First-principles data

According to transition-state theory on rev-vdW-DF2//r²SCAN+rVV10, bis(N,N'-diisopropylacetamidinato)manganese adsorbed on bare TiN(100) (1.78 nm² cell, gas at 10 Pa) (remark: not checked against measurements) has a log10 of the equilibrium fractional coverage by the intact molecule, ignoring reactions (250 °C) of -0.3.
According to transition-state theory on r²SCAN+rVV10, dimethylbis(methylcyclopentadienyl)hafnium adsorbed on a full inhibitor layer of aniline (bound by aniline → C6H6N* + ½ H2; 2.7 per nm²), less one molecule per cell, on clean W(110) (1.48 nm² surface unit cell, gas-phase pressure of 10 Pa) (remark: not checked against measurements; with estimated vibrations) has a log10 of the equilibrium fractional coverage by the intact molecule, ignoring reactions (250 °C) of -3.9.
According to transition-state theory on ωB97M-V//r²SCAN+rVV10, Hf(NO3)4 adsorbed on a full inhibitor layer of (dimethylamino)trimethylsilane (bound by SiMe3(NMe2) + H* → SiC3H9* + C2H7N; 2.5 per nm²), less one molecule per cell, on amorphous HfO2 with 6.7 OH per nm² (1.19 nm² cell, gas at 10 Pa) (remark: not checked against measurements; one patch of a glass that a learned potential made; with estimated vibrations) has a log10 of the equilibrium fractional coverage by the intact molecule, ignoring reactions (250 °C) of 0.0.
At the transition-state theory on r²SCAN+rVV10 level, (2,4-dimethylpentadienyl)(ethylcyclopentadienyl)ruthenium adsorbed on a full inhibitor layer of ethanol (bound by EtOH → C2H5O* + ½ H2; 5.7 per nm²) on clean Ru(0001) (1.57 nm² surface unit cell, gas-phase pressure of 10 Pa) (remark: not checked against measurements; with estimated vibrations) shows a log10 of the equilibrium fractional coverage by the intact molecule, ignoring reactions (250 °C) of -10.0.